| crystal | symmetry | system | theory | remark | result |
|---|---|---|---|---|---|
| NaAgF2 | P63/mmc, no. 194 | - | DD-r²SCANH | - | calculated largest gap near EF 5.471 eV; calculated energy gap between occupied and unoccupied states 5.471 eV |
| Zr4RhCu3 | R-3m, no. 166 | Au replacing Rh, 1-in-4 replacement | DFT (PBEsol) | - | substitutional energy 0.74 eV |
| CaPt7Bi2P2 | I4/mmm | Co substituting for Pt (12-fold site), 1 in 14 | DFT (r2SCAN) | - | average DOS within approximately ±0.4 eV of the Fermi level 0.411 states/eV per atom; degree of spin polarisation around EF -18.11 %; total spin moment per cell 1.643 μB; maximum site-projected spin moment 1.871 μB |
| BaPdZn2 | Cmcm, no. 63 | (001)-oriented surface, d_slab = 11.3 Å | DFT (PBEsol) | - | average DOS within approximately ±0.2 eV of the Fermi level 0.498 states/eV per atom |
| B4As3P | P-43m, no. 215 | - | hybrid DFT (HSE06) | - | median optical transition energy 6.856 eV; mixing enthalpy with respect to F-43m BP and F-43m BAs 11.70 meV per atom |
| L10 FeNi | P4/mmm | - | DFT (PBEsol) | doubtful: the cell and its end members may not have kept one structure | alloy formation energy referenced to the Fm-3m phases of nickel and iron -85.29 meV per atom |
| AgGaP2Se6 | P-31c | sheet, 2 layers | PET-OMat-S+D3(BJ) (machine-learned potential) | - | cleavage energy Ecl 0.33 J/m2 |
| RhTaO4 | P2/c, no. 13 | Mn replacing Rh, 1-in-4 replacement | DFT (PBEsol) | - | total spin moment per cell 4 μB; maximum site-projected spin moment 3.358 μB |
| Zr6N5 | C2/m, no. 12 | C replacing N (site 1 of 3), 1-in-15 replacement | SevenNet-0 (machine-learned potential) | - | substitutional energy 1.36 eV |
| RuNi4 | I4/m, no. 87 | (110)-oriented surface, d_slab = 4.0 Å | hybrid DFT (HSE06) | - | WF 4.69 eV |
| LaCoC | P21/c, no. 14 | - | DFT (PBEsol) | - | E_f -0.29 eV atom⁻¹ |
| AgCu3 | P4/nmm, no. 129 | - | SG4 | doubtful: it includes the strain energy of another functional's geometry | E_f 0.05 eV atom⁻¹ |
| ordered In0.6Ga0.4P0.2As0.8 | Cm, no. 8 | - | r²SCAN+rVV10 | - | calculated E_gap 0.45 eV |
| Au3Cu | R-3m | (11-20) surface, 7.1 Å film | DFT (r2SCAN) | - | WF 4.88 eV |
| PtAg2 | - | (10-11)-oriented film, t_film ≈ 11 Å, surface ∥ parent {511}_cubic | rev-vdW-DF2 | - | WF 4.93 eV |
| chalcopyrite MgSnSb2 | - | - | hybrid DFT (HSE06) | - | E_f -0.21 eV atom⁻¹ |
| Al8C3N4 | R-3m, no. 166 | Mg replacing Al (next to 3 C), 1-in-24 replacement | DFT (r2SCAN) | - | average DOS within approximately ±0.4 eV of the Fermi level 0.124 states/eV per atom |
| YbCu2 | P63/mmc, no. 194 | Pd replacing Cu (site 1 of 2), 1-in-24 replacement | r²SCAN+rVV10 | doubtful: the average over energy may be far from the value at the Fermi level itself, and can even change the other way | average DOS within approximately ±0.4 eV of the Fermi level 2.684 states/eV per atom |
| Mg8Ag2In | Imm2, no. 44 | (010)-oriented surface, d_slab = 21.3 Å | DFT (r2SCAN) | - | average DOS within approximately ±0.2 eV of the Fermi level 0.343 states/eV per atom |
| ordered Hg0.25Zn0.75S0.75Te0.25 | Cm, no. 8 | In replacing Hg, 1-in-4 replacement | DFT (r2SCAN) | doubtful: two programs disagree under PBEsol | cell parameter a 14.88 Å |
| Sc2GeTe | R-3m, no. 166 | - | hybrid DFT (HSE06) | - | average DOS within approximately ±0.4 eV of the Fermi level 0.116 states/eV per atom |
| AuAgBiSe3 | P21/m, no. 11 | - | DFT (r2SCAN) | doubtful: it includes the strain energy of another functional's geometry | E_f -0.16 eV atom⁻¹ |
| TlCdInBr6 | P312, no. 149 | (11-20)-oriented surface, d_slab = 14.0 Å | HISS | - | calculated E_gap 4.27 eV |
| PtAg2Cu3 | Pmmm | Cd substituting for Ag, 1 in 12 | r²SCAN+D3(BJ) | - | substitutional energy -0.54 eV |
| LaAgOSe | P4/nmm, no. 129 | (100)-oriented surface, d_slab = 10.2 Å | HISS+SOC | doubtful: it includes the strain energy of another functional's geometry | surface energy per unit area 0.89 J/m2 |
| ordered Cs0.75Rb0.25Br | I4/mmm, no. 139 | neutral Br interstitial, periodic cell with 32 atoms | r²SCAN+rVV10 | - | total spin moment per cell 1 μB; maximum site-projected spin moment 0.464 μB |
| HgZn5S4Se2 | P3m1, no. 156 | As replacing S (site 1 of 4), 1-in-16 replacement | r²SCAN+rVV10 | doubtful: the moment doesn't fit the electron count, so bands are partly filled on this k-mesh | calculated largest gap near EF 1.159 eV; calculated energy gap between occupied and unoccupied states 0.000 eV |
| Zr3Ti3Sn2Pb | P-62m | - | DFT-LDA | - | average DOS within approximately ±0.4 eV of the Fermi level 0.826 states/eV per atom |
| ScHf3Zn8 | P3m1, no. 156 | neutral missing Hf atom (next to 4 Hf and 12 Zn), periodic cell with 36 atoms | SOGGA | - | average DOS within approximately ±0.4 eV of the Fermi level 0.808 states/eV per atom |
| SnTe2 | I4/mmm, no. 139 | Bi replacing Sn, 1-in-10 replacement | rev-vdW-DF2 | - | average DOS within approximately ±0.4 eV of the Fermi level 0.572 states/eV per atom |
| MgCu2SiSSe3 | Cm | (010) surface, 11.9 Å film | HSE12 | - | calculated lowest direct bandgap 2.977 eV |
| MgPb2SSe2 | Imm2 | (100) surface, 4.1 Å film | DFT (PBEsol) | - | surface energy per unit area 0.32 J/m2 |